crystal, space group, case, functional, remark, result
amorphous indium zinc oxide with an atomic In:Zn ratio of 1:2, -, "84 O atoms, quenched structure 4, no defects", HSE06 on r²SCAN geometries, such values missed their lab check; a learned potential made the glass, mean size of the quadrupole coupling C_Q of ¹⁷O (over all) 2.76 MHz; mean size of the quadrupole coupling C_Q of ¹⁷O (over the 12 bonded to 3 metals) 4.10 MHz; mean size of the quadrupole coupling C_Q of ¹⁷O (over the 68 bonded to 4 metals) 2.52 MHz; mean size of the quadrupole coupling C_Q of ¹⁷O (over the 4 bonded to 5 metals) 2.71 MHz
Nb5B6, "Cmmm, No. 65", "averaged over crystal orientations, single-crystalline, specularity p = 0, a axis shorter than b", RPBE + a Boltzmann size-effect model, not checked against measurements; its bulk resistivity comes from a calculation that missed its lab check, thin-film resistivity at 295 K (5 nm thick) 25.1 μΩ cm; thin-film resistivity at 295 K (10 nm thick) 19.1 μΩ cm; thin-film resistivity at 295 K (20 nm thick) 15.9 μΩ cm; thin-film resistivity at 295 K (50 nm thick) 14.0 μΩ cm
Ti, P63/mmc, Co on Ti's site at the I2 stacking fault on (0001), RPBE on r²SCAN geometries, not checked against measurements; a lower structure may be missing, "segregation energy (on the site nearest the fault plane, negative if bound) -0.061 eV"
"amorphous mixed oxide of indium, gallium and zinc in the atomic proportions 3:2:1", -, "Zn atom (bonded to 4 O at 1.91 to 2.15 Å), quenched structure 3, no defects", HSE06 on r²SCAN geometries, such values missed their lab check; a learned potential made the glass, quadrupole coupling C_Q of ⁶⁷Zn 30.5 MHz
non-polar orthorhombic (Pbcn) Hf0.5Zr0.5O2 with S on 6.25% of the anion sites, -, "fully relaxed Hf16Zr16O60S4 supercell, one special quasi-random structure", PBEsol, not checked against measurements, energy relative to the polar Pca21 phase 40.1 meV per formula unit
MoP (molybdenum phosphide), "P-6m2, No. 187", "vacancy-assisted Ir migration, occupying the P lattice site, associated with a missing P atom", r2SCAN, -, Bader charge of Ir (in the lowest state) -0.67 e; magnetic moment of Ir (in the lowest state) 0 μB; relaxation volume (in the lowest state) -2.6 Å³; shortest Ir-P distance (in the lowest state) 2.39 Å; shortest Ir-Mo distance (in the lowest state) 2.55 Å
monoclinic gallium oxide, -, "Sn replacing Ga neighboring Zn replacing Ga, q = 0, 6-fold coordinated Ga site, host Ga–O bond lengths 1.94–2.07 Å", r2SCAN, "such values missed their lab check, which had only other elements", initial-state Ga 2p binding-energy shift from the perfect crystal (one atom 2.8 Å from the defect's centre) 0.00 eV; initial-state Ga 2p binding-energy shift from the perfect crystal (one atom 4.0 Å from the defect's centre) -0.17 eV; initial-state Ga 2p binding-energy shift from the perfect crystal (one atom 4.5 Å from the defect's centre) -0.26 eV; initial-state Ga 2p binding-energy shift from the perfect crystal (one atom 4.7 Å from the defect's centre) 0.19 eV
HfZrO4, Pc, "Al on Hf's site next to Si on Hf's site, polar orthorhombic phase, Hf and Zr in alternate (001) planes, charge 0, spin 1/2, about C1 symmetry, nucleus: O with 2 Hf at 2.04 to 2.13 Å and 1 Zr at 2.15 Å, 4.85 Å from the atom with the most spin", r²SCAN on HSE06 geometries, "a lower, rearranged state exists; in a test radical the isotropic part was over 25% off the all-electron value", isotropic ¹⁷O hyperfine coupling a -5.17 MHz; axial ¹⁷O hyperfine coupling b (A∥ = a + 2b) -3.88 MHz
"transfer of one hydrogen atom from CH3CH2I* to the surface, leaving CH2CH2I*, on Rh(111) initially covered with 1.9 EtCp groups/nm²", -, surface cell area 1.57 nm², rev-vdW-DF2, "this method missed its lab check on clean surfaces' barriers; the barrier may be too high, as the path starts above the reactants' lowest state; only an estimate, as no saddle converged; a reactant or product has no intact minimum; further bonds break past the saddle", activation barrier from the adsorbed reactant 0.99 eV
m-zirconia, -, "Ir replacing Zr, total spin moment of 4 μB in the +3 charge state and 3 μB in the +2 charge state", DD-r²SCAN, the spin is unsure; from an extrapolated curve; such values missed their lab check, "relaxation energy (charge +3, from the geometry of charge +2) 1.14 eV; Huang Rhys factor (charge +3, from the geometry of charge +2) 29"
the reaction Zr(CH3CH(CH2)CH3)F3* + H* → ZrF3* + CH3CH(CH3)CH3* on Al-terminated D023-ZrAl3(110), -, -, rev-vdW-DF2, this method missed its lab check, activation barrier from the separately adsorbed reactants 1.35 eV
zinc-blende ZnSe, F-43m, "Au on Zn's site, net spin 1 μB at charge 0 and 0 μB at charge -1", r²SCAN + one-dimensional multiphonon theory with HSE06 coupling, "from an extrapolated curve; other routes probably dominate; such values missed their lab check badly, and real capture can be far faster", direct multiphonon capture cross-section at 300 K (hole capture at charge -1) 2.3e-16 cm²
a-In-Si-O (In:Si = 14:1) containing an H_i defect, -, mean across samples, r²SCAN + transition-state theory, "a learned potential made the glass; the activation energy is too high, to judge by measurements on In-Ga-Zn oxides", "activation energy of the defect's diffusivity (charge +1, 100 to 400 °C) 1.22 eV"
"amorphous mixed oxide of indium, gallium and zinc in the atomic proportions 1:4:1", -, "O atom (bonded to 1 In and 3 Ga; 2.83 Å from the defect) at interstitial H (charge -1; as H on metal; nearest metals Ga at 1.7 Å, Zn at 1.8 Å, Ga at 2.8 Å, Ga at 3.0 Å and Ga at 3.1 Å)", r2SCAN, such values missed their lab check; a learned potential made the glass; usually not the lowest form at this charge, quadrupole coupling C_Q of ¹⁷O 2.39 MHz; field-gradient asymmetry η 0.34
"SiBrCH3* → SiCH3* + Br* elementary reaction on Si-terminated ZrSi2 ((021) facet, axes c < a < b)", -, -, optB88-vdW//rev-vdW-DF2, not checked against measurements, reaction energy (each species adsorbed separately) -0.73 eV
Zn on Hf's site near the interface of amorphous HfO2 on amorphous InGaZn4O7, -, "1.9 Å into the amorphous HfO2 from interface 2, at a site bonded to 8 O, Fermi level at the VBM of amorphous InGaZn4O7, against hcp Zn and hcp Hf", HISS, one site in one model; a charge may be bound only by the small cell; a hybrid's energy for a metal is a doubtful reference; not checked against measurements, formation energy (charge -1) 12.17 eV